Computed values

Pt3Ru (Pm-3m, no. 221) was studied in r²SCAN (remark: doubtful), where its enthalpy of mixing ΔH_mix with respect to pure Fm-3m platinum and Fm-3m ruthenium equals 37.57 meV atom⁻¹.